Computed values

| Compound | Symmetry | Case | Theory | Result |
|---|---|---|---|---|
| Cs2Tl4SbF9 | P1 | - | r2SCAN+rVV10 | volume 20.8 Å^3/atom |
| Hf2NbO6Br | Cmcm | - | r2SCAN+rVV10 | calculated bandgap energy 1.17 eV |
| LuSe2 | P4/nmm | - | r²SCAN | volume 22.0 Å^3/atom |
| Rb3TaS4 | I-43m | - | r²SCAN | net spin moment 0.00 μB per atom |
| Tl2ZnSnSe4 | I-42m | - | HSEsol | net spin moment 0.00 μB per atom |
| La2SeF4 | R-3m | - | r2SCAN+rVV10 | volume 16.6 Å^3/atom |
| LaUIr2 | R-3m | - | GGA-PBE | maximum on-site magnetic moment 1.08 μB; μ_0M_s 0.14 T; abs((N_↑ − N_↓)/(N_↑ + N_↓)) at EF 80 %; energy of the lowest non-ferromagnetic order relative to the ferromagnetic state 5 meV per magnetic atom |
| Li4TiS4 | I41/amd | no spin | r2SCAN+rVV10 | formation energy from the elements -1.39 eV atom⁻¹ |